{"formula": "Mg2Rh2PdSn4", "sg": "P3m1", "xc": "r2SCAN meta-GGA", "formation energy [eV per atom]": -0.5}
{"formula": "CsPdTe", "sg": "P21/c", "xc": "r2SCAN+rVV10", "formation energy [eV per atom]": -0.8}